B1 SrO was studied in LDA, where its heat of formation equals -3.12 eV atom⁻¹. Experiment gives it a formation enthalpy of -141 kcal/mol (rock salt).
orthorhombic K2TaNbO6 (Imm2) ((010)-plane biaxial strain: -2%) was studied in GGA-PBEsol (remark: doubtful: the cell's symmetry or starting geometry may have kept it from a lower structure), where its calculated smallest direct gap equals 1.831 eV.